First-principles data

PBEsol on rescaled r²SCAN geometries run on TaSi2 (P6222, No. 180), C interstitial migration (remark: not checked against measurements) finished: diffusion barrier along [001] without ZPE correction = 0.75 eV, Em along [001] (incl. r2SCAN ZPE) = 0.71 eV
r²SCAN on r²SCAN+rVV10 geometries run on β-Si3N4 (0001) with surface densities of 6.0 nm⁻² for NH2 and 6.0 nm⁻² for NH, Cl atom (in Cl2Sb; bonded to Sb; one of 2 alike) of the adsorbed product of the step N-H* + SbCl3 → N-SbCl2* + HCl, areal coverage of 0.67 per square nanometer (remark: the product may have lower forms; less sure, as electrons probably drifted into a level that the hole pulls down) finished: Bader charge on Cl in the core-hole state, including the charge of the hole = 0.07 e, gain in QTAIM electron population of the adsorbate due to the core hole (exaggerates the charge transfer) = 0.23